First-principles data

1. Bi₇O₈(SO₄)₃ (space group P1): r2SCAN density 7.89 g/cm³, cohesive energy 4.13 eV/atom
2. Cs₂La₂AsS₂ (space group R3̄m): r2SCAN+rVV10 density 4.19 g/cm³, energy above competing phases 24 meV/atom, cohesive energy 4.51 eV/atom, states at Fermi level 0.33 per eV per atom